{"formula": "bare monoclinic ZrO2(-111)", "case": "surface Zr atom (bonded to 6 O, and to O of the adsorbate; 0.9 Å below the adsorbate-free surface's top heavy atom; one of 2 alike) beside intact adsorbed CoCp(CO)2, coverage 0.75 per nm²", "xc": "r2SCAN ΔSCF on r2SCAN+rVV10 geometries", "remark": "its lab check passed, but had no case like this; less sure, as electrons probably drifted into a level that the hole pulls down; less sure for a transition metal in a compound", "core-level Zr 3d5/2 binding-energy shift (relative to the substrate's own line) [eV]": -0.02, "final-state (screening) part of the Zr 3d5/2 shift (relative to the substrate's own line) [eV]": -0.01}